{"formula": "reaction Sn(N(CH3)2)4(g) + SiH4(g) → Sn(N(CH3)2)3(SiH3)(g) + HN(CH3)2(g)", "xc": "ωB97X-D3(BJ)", "Δ_rS(298 K, 1 bar) [J/(mol K)]": 48.7, "vibrational zero-point term in Δ_rH [kJ/mol]": 10.4}